First-principles data

Within r2SCAN, an In atom (bonded to 5 O; 3.79 Å from the defect) at an O vacancy holding two H (charge 0; as two H on metals; the missing O was bonded to 1 In and 2 Ga; nearest metals Ga at 2.0 Å, Ga at 2.0 Å, In at 2.4 Å, Zn at 2.9 Å and Zn at 3.0 Å) in InGaZnO4 with an amorphous structure (remark: such values missed their lab check, which had only other elements; a learned potential made the glass) is found to have a C_Q(¹¹⁵In) of -181 MHz and a η_Q of 0.56.